Computed values

- Au2CdGeS3Se (Cm): SCAN mean electron effective mass 0.31 m_e
- C12H12Cl4CuN2 (P-1): r²SCAN+D3(BJ) largest spin moment on one atom 0.553 μB